Calculated properties

[r2SCAN+rVV10] Pb3Sb8 (R-3m, rhombohedral), element: Sb: site-to-site spread in ¹²¹Sb Mössbauer isomer shift (max − min) = 2.21 mm/s, ¹²¹Sb quadrupole coupling constant = 4.29 mm/s